At the r²SCAN level, Y2SO6 (space group P2_12_12_1) shows a density of 4.91 g/cm³, an energy above competing phases of 342 meV/atom and a cohesive energy of 5.75 eV/atom. At the HSE06 level, Y3GaTe2 (space group Immm) shows a density of 5.81 g/cm³ and an energy above competing phases of 20 meV/atom. According to revTPSS, MnFe2Co3 (space group P4/mmm) has a density of 8.49 g/cm³ and a states at Fermi level of 0.28 per eV per atom. At the r2SCAN+rVV10 level, Ta3MoS8 (space group Cm) shows a density of 6.47 g/cm³, an energy above competing phases of 7 meV/atom, a cohesive energy of 5.79 eV/atom and a states at Fermi level of 0.23 per eV per atom. At the r²SCAN level, olivine-type NaGdGeO4 shows a density of 5.28 g/cm³, an energy above competing phases of -31 meV/atom and a cohesive energy of 5.54 eV/atom. According to r²SCAN, Co2MnSn (space group Fm-3m) has a density of 9.19 g/cm³, an energy above competing phases of -19 meV/atom, a cohesive energy of 4.12 eV/atom and a states at Fermi level of 0.38 per eV per atom. At the GGA-PBEsol level, TiSn2O4 (space group P4_2/mbc) shows a density of 5.46 g/cm³ and an energy above competing phases of 8 meV/atom. At the r²SCAN level, Sr3Nb2O7 (space group P4_2/mnm) shows a density of 5.55 g/cm³, an energy above competing phases of 12 meV/atom, a cohesive energy of 6.25 eV/atom and a states at Fermi level of 0.21 per eV per atom.